First-principles data

- WNpO6 (space group P4/nmm): r2SCAN+U (remark: the magnetic order is undecided) largest atomic magnetic moment 0.77 Bohr magnetons, spontaneous magnetization 0.00 T, FM stabilisation energy against the most favourable competing order 0.0 meV per magnetic atom
- MoKS (space group P6_3/m): DFT-r2SCAN (remark: the magnetic order is undecided) largest atomic magnetic moment 0.08 Bohr magnetons, spontaneous magnetization 0.01 T, absolute value of the spin polarization at EF 2 %, FM stabilisation energy against the most favourable competing order 2 meV per magnetic atom